Simulation summary

Calculations on a single H atom inserted into amorphous Ru$_{72}$B$_{28}$ (mean over cells, without zero-point energy) with RPBE on rescaled r2SCAN geometries (remark: the same calculation in r2SCAN missed its lab check on diffusion barriers; a learned potential made the glass) yield an E$_{sol}$ (most stable site, per atom, vs. H$_2$ gas) of 0.17 eV.
Calculations on a single N atom inserted into amorphous Ru$_{50}$Ta$_{50}$ (in one cell, at the most stable site, with nearby atoms Ta 2.06, Ta 2.07, Ta 2.10, Ta 2.16, Ta 2.19 Å away, without zero-point energy) with PBEsol on rescaled r2SCAN geometries (remark: not checked against measurements; a most stable site has a host atom moved to another place, and a lower one may have been missed; a learned potential made the glass) yield an E$_{sol}$ (most stable site, per atom, vs. N$_2$ gas) of -2.18 eV.
With PBEsol on rescaled r2SCAN geometries, we obtain for a single C atom inserted into amorphous Ta$_{50}$Si$_{20}$N$_{30}$ (in one cell, at the most stable site, with nearby atoms Ta 2.06, Ta 2.09, Ta 2.23, Ta 2.31, Ta 2.36, Ta 2.44 Å away, without zero-point energy) (remark: not checked against measurements; a most stable site has a host atom moved to another place, and a lower one may have been missed; a learned potential made the glass) a dissolution energy at the most stable site, per atom, with diamond as reference of -0.43 eV.
Calculations on a single Br atom inserted into amorphous Ru$_{50}$Ta$_{50}$ (in one cell, at the most stable site, with nearby atoms Ru 2.43, Ru 2.56, Ta 2.57, Ru 2.58, Ta 2.72, Ta 2.73 Å away, without zero-point energy) with r2SCAN (remark: not checked against measurements; a site's energy may be too low, if the glass itself settled; a learned potential made the glass) yield an E$_{sol}$ (most stable site, per atom, vs. Br$_2$ gas) of 1.44 eV.
Calculations on a single S atom inserted into amorphous TiSi (in one cell, at the most stable site, with nearby atoms Ti 2.39, Ti 2.41, Ti 2.45, Ti 2.46, Ti 2.46, Ti 2.48 Å away, without zero-point energy) with RPBE on rescaled r2SCAN geometries (remark: not checked against measurements; a site's energy may be too low, if the glass itself settled; a most stable site has a host atom moved to another place, and a lower one may have been missed; a learned potential made the glass) yield a solution energy per atom at the most stable site relative to triplet S$_2$ gas of -1.72 eV.
Calculations on an extra O atom in amorphous Ni50Zr50 (in one cell, at the most stable site, with nearby atoms Zr 2.09, Zr 2.13, Zr 2.13, Zr 2.14 Å away, without zero-point energy) with r2SCAN (remark: not checked against measurements; a learned potential made the glass) yield a solution energy per atom at the most stable site relative to triplet O$_2$ gas of -5.27 eV.
With r2SCAN, we obtain for a single N atom inserted into amorphous Ta$_{50}$Si$_{20}$N$_{30}$ (mean over cells, without zero-point energy) (remark: not checked against measurements; the glass itself settled at a site, which makes this unsure; a learned potential made the glass) an E$_{sol}$ (most stable site, per atom, vs. N$_2$ gas) of -1.46 eV.
With RPBE on rescaled r2SCAN geometries, we obtain for a single S atom inserted into amorphous WN (in one cell, at the most stable site, with nearby atoms W 2.33, W 2.39, W 2.46, W 2.68 Å away, without zero-point energy) (remark: not checked against measurements; the glass itself settled at a site, which makes this unsure; a most stable site has a host atom moved to another place, and a lower one may have been missed; a learned potential made the glass) a solution energy per atom at the most stable site relative to triplet S$_2$ gas of -0.51 eV.